Computed values

crystal  symmetry  case  method  remark  result
PtSBr₂  P2₁/m  +2% isotropic strain within the (100) plane  LDA  without LO-TO splitting  maximum zone-center phonon frequency (no LO-TO splitting) 377 cm⁻¹
GeSi₃  P3m1  at a pressure of 2 GPa  PBEsol  -  average volume per atom 20.2 Å³/atom